Computed values

## tetragonal SrTiO<sub>3</sub> [#140], iridium replacing titanium (IrTi), charge 0, spin 1/2, about C1 symmetry, nucleus: Ir with 6 O at 1.95 to 2.01 Å, part of the defect and with the most spin
PBEsol on HSE06 geometries results
remark: transition-metal guests' couplings missed their lab check; much of the isotropic part may be the PAW potential's error; the PAW potential made test molecules' isotropic parts too large; some of the distortion may be the host's own; the orbital term is left out, and may be large; the isotropic part lacks core polarization
Fermi contact hyperfine coupling of ¹⁹³Ir: -48.1 MHz